{"formula": "gaseous CH2tBu", "case": "name: neopentyl radical", "xc": "ωB97M-V//ωB97X-D3(BJ)", "cation relaxation energy (E_rearranged − E_neutral geometry) [eV]": -1.77}
{"formula": "the gas-phase reaction Ge2H6 + H2O → GeH3(OH) + GeH4", "xc": "CCSD(T)//PBE0-D3(BJ)", "remark": "not checked against measurements", "enthalpy of reaction at 298 K [kJ/mol]": 14.5}